First-principles data

When NbVO4 (P2/c) is calculated with hybrid DFT (HSE06), the maximum absolute site-projected moment within V spheres is 1.52 Bohr magnetons.